Compound	Symmetry	Case	Functional	Mean atomic volume [Å³/atom]
CaGa2	P6/mmm	started as P6/mmm	DFT (LDA)	20.4
Hf1 Pt1 Se4	P2/m	-	r2SCAN+D3(BJ)	23.4